PBEsol+DMFT predicts that orthorhombic La₂Mn₄RhB₄ (Fmmm, No. 69) has a max. long-lived d moment (PM state) of 1.916 μ_B and a max. d-shell μ_inst of 2.559 μ_B.
PBEsol+DMFT gives monoclinic NaSr₂Fe₂N₃ (C2/c, No. 15) (-4.5% uniaxial strain along [100]) a max. long-lived d moment (PM state) of 2.439 μ_B and a max. d-shell μ_inst of 2.739 μ_B.
PBEsol+DMFT gives trigonal Ba₃Mn₂FeO₉ (P3m1, No. 156) (+1.5% biaxial strain in the (0001) plane, other dimensions held) a max. long-lived d moment (PM state) of 3.872 μ_B and a max. d-shell μ_inst of 4.015 μ_B.
PBEsol+DMFT gives NiZnC4N4 (P42/mcm) (at 6 GPa) a max. long-lived d moment (PM state) of 0.000 μ_B and a max. d-shell μ_inst of 0.915 μ_B.
PBEsol+DMFT gives tetragonal YTiPt₂ (P4/mmm, No. 123) a max. long-lived d moment (PM state) of 0.100 μ_B, a max. d-shell μ_inst of 1.570 μ_B and an effective mass enhancement of 1.071.
PBEsol+DMFT predicts that rhombohedral Fe₇Re₆ (R3̄m, No. 166) has a max. long-lived d moment (PM state) of 0.753 μ_B, a max. d-shell μ_inst of 1.924 μ_B and an effective mass enhancement of 1.573.
PBEsol+DMFT gives orthorhombic WCo₅ (Cmmm, No. 65) (on the lattice of MnCo5) a max. long-lived d moment (PM state) of 0.347 μ_B, a max. d-shell μ_inst of 1.483 μ_B and an effective mass enhancement of 1.586.
PBEsol+DMFT gives orthorhombic Fe₄Co₃NiB₄ (Amm2, No. 38) a max. long-lived d moment (PM state) of 1.125 μ_B, a max. d-shell μ_inst of 2.049 μ_B and an effective mass enhancement of 2.177.
PBEsol+DMFT gives Ta3Ni4 (I4/mmm) (-1% uniaxial strain along [100]) a max. long-lived d moment (PM state) of 0.044 μ_B, a max. d-shell μ_inst of 1.041 μ_B and an effective mass enhancement of 1.134.
PBEsol+DMFT gives trigonal Pd₂AuNiSn₄ (P3̄m1, No. 164) a max. long-lived d moment (PM state) of 0.045 μ_B, a max. d-shell μ_inst of 0.957 μ_B and an effective mass enhancement of 1.075.
PBEsol+DMFT gives MnCrB8 (P2/m) a max. long-lived d moment (PM state) of 0.500 μ_B, a max. d-shell μ_inst of 1.811 μ_B and an effective mass enhancement of 1.672.
PBEsol+DMFT predicts that rhombohedral Co₃Pt₂Al₃ (R3̄m, No. 166) (on the lattice of Co3Pt2Ni3) has a max. long-lived d moment (PM state) of 1.153 μ_B, a max. d-shell μ_inst of 1.637 μ_B and an effective mass enhancement of 3.169.